- reaction Mo((CH3)3CN)2(N(CH3)2)* → Mo((CH3)3CN)(N(CH3)2)* + (CH3)3CN* on Si-terminated hexagonal MoSi2(10-11): rev-vdW-DF2 (remark: this method missed its lab check) ETS − EIS, with the adsorbed reactant as initial state 0.70 eV
- the reactant complex of the gas-phase reaction HfCl4 + SiH(NH2)3 → HfHCl3 + SiCl(NH2)3, singlet; second reactant: a molecular model of a hydride on nitride; surface modeled: silicon nitride: PBE0-D3(BJ)//ωB97X-D3(BJ) (remark: not checked against measurements) ΔH_298 with respect to the isolated reactants -146.3 kJ mol⁻¹